First-principles data

r2SCAN meta-GGA predicts that the V<sub>La</sub><sup>×</sup> defect (15-fold site) in La<sub>3</sub>Pd (space group Cmcm) (24-atom supercell) has a largest shift of a host atom of 0.226 Å.
DFT (PBEsol) predicts that the V<sub>Fe</sub><sup>×</sup> defect in MnFeHfSi<sub>2</sub> (space group I-4m2) (25-atom supercell) has a density of states within about 0.4 eV of the Fermi level of 0.672 states/eV per atom, a spin polarisation near the Fermi level of -24.04 %, a net spin moment of the cell of 14.5 μB and a largest spin moment on one atom of 2.006 μB.
MS0 gives the Lu<sub>Hf</sub> defect (15-fold site) in Hf<sub>2</sub>TiPd<sub>4</sub>As<sub>4</sub> (space group P1) (sublattice concentration 1/6) (remark: doubtful: it includes the strain energy of another functional's geometry) a substitution energy of -0.40 eV.
r2SCAN meta-GGA predicts that a NiPS(100) slab (space group P2<sub>1</sub>/c) (11.0 Å thick layer) has a surface energy of 0.34 J/m2.
DFT-LDA predicts that MoReSn<sub>2</sub>S<sub>8</sub> (space group P-6m2) has a density of states within about 0.4 eV of the Fermi level of 0.248 states/eV per atom.
HSE06 hybrid DFT gives the Cu<sub>Fe</sub> defect (next to 8 Fe) in D03 Fe<sub>3</sub>Ge (16.7% Cu-doped) a density of states within about 0.4 eV of the Fermi level of 0.390 states/eV per atom, a spin polarisation near the Fermi level of -43.15 %, a net spin moment of the cell of 13.33 μB and a largest spin moment on one atom of 3.015 μB.
DFT (PBEsol) predicts that the W<sub>Zr</sub> defect in ZrS (space group P4/nmm) (12.5% W-doped) has a density of states within about 0.4 eV of the Fermi level of 0.492 states/eV per atom.
DFT (PBEsol) predicts that the Ir<sub>i</sub><sup>×</sup> defect in BaIrGa<sub>2</sub> (space group P6<sub>3</sub>/mmc) (32-atom supercell, referenced to the pure elements) (remark: doubtful) has a defect formation energy of 1.10 eV.
DFT (PBEsol) predicts that a Sc<sub>3</sub>IrRh<sub>2</sub>Sn<sub>3</sub>(10-10) slab (space group P-62m) (19.2 Å thick layer) has a calculated band gap of 0.00 eV.
PBEsol+D3(BJ) predicts that Ge substituting for P in In4PAs2Sb (space group P-4m2) (1 in 4) (remark: doubtful: it includes the strain energy of another functional's geometry) has a substitution energy of 0.97 eV.
HSE06+D3(BJ) predicts that As substituting for Se (site 3 of 7) in Nb2W2Se7Te (space group P1) (1 in 14) (remark: doubtful: the cells may differ in a second way, such as a distortion that only some of them made, so their differences needn't come from the stated change) has a density of states within about 0.4 eV of the Fermi level of 0.300 states/eV per atom.
In experiments on undoped CuInSe2 (I-42d), the band gap is 1.04 eV (298 K). M06-SX predicts that the As<sub>In</sub> defect in chalcopyrite CuInSe<sub>2</sub> (space group I-42d) (25% As-doped) has a calculated widest gap near the Fermi level of 0.919 eV and a calculated gap between filled and empty levels of 0.919 eV.